DFT results

Formula; Case; Functional; Remark; Result
amorphous SiO2 with 4.1 OH groups/nm²; "Ru atom (in a molecule with no bond to the surface; bonded to 10 C) of intact adsorbed (benzene)(1,3-cyclohexadiene)ruthenium, at a coverage of 0.69/nm²"; r²SCAN+rVV10; "one small patch, and a learned potential made the glass; the surface is metastable, as it has a lower form"; "shortest bond length Ru-C 2.11 Å; longest bond length Ru-C 2.26 Å; height above the adsorbate-free surface's top heavy atom 1.4 Å"
NH2/NH-terminated a-Si3N4 (4.3 NH2 nm⁻², 4.3 NH nm⁻²); "Ru atom (in C9H10O2Ru; bonded to 8 C) of reacted RuCpEt(CO)2 (inserted into a surface Si-N bond), at a coverage of 0.86/nm²"; r²SCAN+rVV10; "one small patch, and a learned potential made the glass; the surface is metastable, as it has a lower form; other products may be lower"; "shortest bond length Ru-C 1.81 Å; longest bond length Ru-C 2.33 Å; height above the adsorbate-free surface's top heavy atom 1.9 Å"
Ru(0001), with a quarter layer of O in hcp hollows (2×2); "Ru atom (in C9H9O3Ru; bonded to 7 C) of the adsorbed product of the step Ru(dmbd)(CO)3 → C9H9O3Ru* + H* (Ru(dmbd)(CO)3 dissociates at a C-H bond of one of the diene's methyls; dmbd = 2,3-dimethylbutadiene), coverage 0.99 per nm²"; r²SCAN+rVV10; the product may have lower forms; "shortest bond length Ru-C 1.89 Å; longest bond length Ru-C 2.37 Å; height above the adsorbate-free surface's top heavy atom 1.4 Å"
hydroxylated m-HfO2(-111) with terminal and bridging OH coverages of 2.3 and 2.3 nm⁻²; Ru atom (bonded to 7 C) of intact adsorbed tricarbonyl(1,3-cyclohexadiene)ruthenium, at a coverage of 0.76/nm²; r²SCAN+rVV10; -; "shortest bond length Ru-C 1.89 Å; longest bond length Ru-C 2.23 Å; height above the adsorbate-free surface's top heavy atom 2.5 Å"
Ir(111)-(2×2) with 0.25 ML of O in fcc sites; "Ru atom (in C5H5Ru; bonded to 5 C, and to O and 3 Ir of the surface) of the adsorbed product of the step RuCp2 → Ru(C5H5)* + C5H5*, at a coverage of 0.98/nm²"; r²SCAN+rVV10; the product may have lower forms; "shortest bond length Ru-C 2.18 Å; longest bond length Ru-C 2.20 Å; bond length Ru-O (to the surface) 1.98 Å; shortest bond length Ru-Ir (to the surface) 2.59 Å; longest bond length Ru-Ir (to the surface) 2.66 Å; height above the adsorbate-free surface's top heavy atom 0.9 Å"
clean Rh(111) surface; "Ru atom (in C8H10O2Ru; bonded to 6 C, and to Rh of the surface) of the adsorbed product of the step Ru(dmbd)(CO)3 → Ru(dmbd)(CO)2* + CO* (dmbd = 2,3-dimethylbutadiene), at a coverage of 1.01/nm²"; r²SCAN+rVV10; the product may have lower forms; "shortest bond length Ru-C 1.99 Å; longest bond length Ru-C 2.22 Å; bond length Ru-Rh (to the surface) 2.61 Å; height above the adsorbate-free surface's top heavy atom 2.2 Å"
bare Al(111); "Ru atom (in C8H10O2Ru; bonded to 6 C, and to 3 Al of the surface) of the adsorbed product of the step Ru(dmbd)(CO)3 → Ru(dmbd)(CO)2* + CO* (dmbd = 2,3-dimethylbutadiene), coverage 0.91 per nm²"; r²SCAN+rVV10; the product may have lower forms; "shortest bond length Ru-C 1.89 Å; longest bond length Ru-C 2.31 Å; shortest bond length Ru-Al (to the surface) 2.82 Å; longest bond length Ru-Al (to the surface) 2.88 Å; height above the adsorbate-free surface's top heavy atom 2.5 Å"